Simulation summary

When the neutral scandium vacancy in AlCr$_{2}$ScO$_{6}$ in R3 (40-atom simulation cell) is calculated with LDA+U, the net spin magnetization integrated over the cell is 21 μB and the highest spin moment of any atom is 2.870 μB. When an yttrium-on-strontium substitution (site 1 of 2) in CaSr$_{4}$Ba$_{7}$ in P$\bar{3}$m1 (site fraction 1/16) is calculated with optB88-vdW (remark: doubtful), the net spin magnetization integrated over the cell is 0.000 μB and the highest spin moment of any atom is 0.000 μB. When an indium-on-tin substitution (6-fold site) in Sn$_{2}$GeSi$_{3}$N$_{8}$ in R3m (site fraction 1/4) is calculated with r2SCAN+rVV10, the net spin magnetization integrated over the cell is 1 μB and the highest spin moment of any atom is 0.136 μB. We ran BEEF-vdW on Pb substituting for Y in CaY2O4 in Fd-3m (1 in 16) and found that its net spin magnetization integrated over the cell is 0.999 μB and its highest spin moment of any atom is 0.235 μB. When a bismuth-on-tin substitution in tin disulfide in I$\bar{4}$2d (site fraction 1/10) is calculated with SCAN+rVV10, the net spin magnetization integrated over the cell is 0.999 μB and the highest spin moment of any atom is 0.149 μB. We ran GGA-PBEsol on a silver-on-scandium substitution in monoclinic wolframite scandium niobate (site fraction 1/4) and found that its net spin magnetization integrated over the cell is 2 μB and its highest spin moment of any atom is 0.733 μB. When a phosphorus-on-sulfur substitution (next to 4 Zn) in Zn$_{2}$HgS$_{2}$Se in R3m (site fraction 1/8) is calculated with r2SCAN+rVV10 (remark: doubtful: the moment doesn't fit the electron count, so bands are partly filled on this k-mesh), the net spin magnetization integrated over the cell is 0.555 μB and the highest spin moment of any atom is 0.087 μB. When Cd substituting for Al (site 2 of 4) in ScIn3Al4N8 in P3m1 (8.33% Cd) is calculated with r²SCAN (remark: doubtful), the net spin magnetization integrated over the cell is 0.497 μB and the highest spin moment of any atom is 0.070 μB. When a phosphorus-on-nitrogen substitution (next to 1 C) in manganese dicyanamide in P4$_{2}$/mnm (site fraction 1/24) is calculated with r2SCAN+rVV10 (remark: not the ground state), the net spin magnetization integrated over the cell is 20 μB and the highest spin moment of any atom is 4.333 μB. When Mn substituting for Te (4-fold site) in Ga2Te5 in I4/m (1 in 20) is calculated with GGA-PBEsol, the net spin magnetization integrated over the cell is 5 μB and the highest spin moment of any atom is 4.437 μB. We ran r2SCAN+rVV10 on a magnesium-on-tin substitution in ilmenite zinc metastannate (site fraction 1/8) and found that its net spin magnetization integrated over the cell is 2 μB and its highest spin moment of any atom is 0.200 μB. We ran LDA on Sb substituting for Cd (next to 1 Se and 3 Te) in Cd3ZnSeTe3 in Pmm2 (1 in 12) (remark: doubtful: the moment doesn't fit the electron count, so bands are partly filled on this k-mesh) and found that its net spin magnetization integrated over the cell is 0.750 μB and its highest spin moment of any atom is 0.385 μB. We ran PBEsol+U on a copper-on-magnesium substitution in MnSc$_{2}$MgO$_{6}$ in R$\bar{3}$ (site fraction 1/4) and found that its net spin magnetization integrated over the cell is 13 μB and its highest spin moment of any atom is 3.073 μB. We ran r2SCAN+D3(BJ) on a neutral native germanium interstitial in Sn$_{3}$GeO$_{8}$ in Cm (36-atom simulation cell) (remark: doubtful: the moment doesn't fit the electron count, so bands are partly filled on this k-mesh) and found that its net spin magnetization integrated over the cell is 0.741 μB and its highest spin moment of any atom is 0.161 μB. When Mg substituting for Bi (site 1 of 2) in MnBi2GeS6 in R3 (1 in 6) is calculated with AM05 (remark: not the ground state; doubtful: the moment doesn't fit the electron count, so bands are partly filled on this k-mesh), the net spin magnetization integrated over the cell is 10.15 μB and the highest spin moment of any atom is 3.783 μB. When a neutral Ga vacancy in MgGaAlO4 in C2/m (42-atom cell) is calculated with GGA-PBEsol, the net spin magnetization integrated over the cell is 3 μB and the highest spin moment of any atom is 0.435 μB.